{"compound": "Hf2ZrS4Te2", "space_group": "C2/m", "system": "sheet, 1 layer", "method": "HSE12s+SOC", "electron affinity (EA) [eV]": 4.9}
{"compound": "hexagonal Pt5Mo(10-10) surface", "space_group": "P-62m, no. 189", "system": "16.6 Å slab", "method": "r2SCAN meta-GGA", "γ_surf [J m⁻²]": 2.1}
{"compound": "rhombohedral Pb2HgSr4(11-20) surface", "space_group": "R-3m, no. 166", "system": "8.5 Å slab", "method": "r2SCAN meta-GGA", "mean nearest-neighbor separation [Å]": 3.418, "vertical distance between the film's topmost and bottommost nuclei [Å]": 5.761, "smallest interatomic separation [Å]": 3.362}
{"compound": "trigonal Al2EuGe2(11-20) surface", "space_group": "P-3m1, no. 164", "system": "6.3 Å slab", "method": "HSE12", "workfunction [eV]": 3.9}